DFT results

According to r2SCAN+rVV10, Al3Si4Sb3 (R-3m) has a net moment of 0.00 μB per atom.
At the DFT (r2SCAN) level, MnGeO₄ (P4₂/m, #84) shows a net moment of 0.00 μB per atom.
According to DFT (r2SCAN), Hf₃O₅ (P2₁/m, #11) has a net moment of 0.00 μB per atom.
According to r2SCAN+rVV10, La₂GeS (R3̄m, #166) has a net moment of 0.00 μB per atom.